Simulation summary

r2SCAN ΔSCF on r2SCAN+rVV10 geometries run on hydroxylated wurtzite ZnO(0001) (5.6 bridging OH/nm²), surface O atom (bonded to H and 2 Zn; accepting an H bond from O; 0.2 Å above the adsorbate-free surface's top heavy atom; one of 2 alike) beside reacted AlCl3 (split into AlCl2 (on O and Zn) and Cl (on Zn)), 0.92 nm⁻² coverage (remark: its lab check passed, but had no case like this; the slab has an unscreened polarization field; the slab's own field lowers the top's lines by roughly 0.2 eV against the substrate's; other products may be lower) finished: O 1s BE (vs. E_vac of the adsorbate-free surface, one-point calibration to experiment) = 534.38 eV, binding energy offset of the oxygen 1s photoemission peak from the substrate's own peak = 1.11 eV, initial-state component of the O 1s binding energy shift with respect to the substrate line = 0.06 eV
ωB97M-V/SMD//B3LYP-D4 with no outer waters run on aqueous ligand substitution [ReO3(OH)(H2O)] + C4H6O6 → [ReO3(C4H5O6)(H2O)] + H2O, ligand, in any protonation state: L-tartrate (remark: not checked against measurements, and ωB97M-V/SMD's mean absolute error on binding constants is 9.3 log units) finished: base-10 logarithm of the equilibrium constant at 25 °C = -2.4, standard Gibbs free energy of reaction at 25 °C = 13.5 kJ mol⁻¹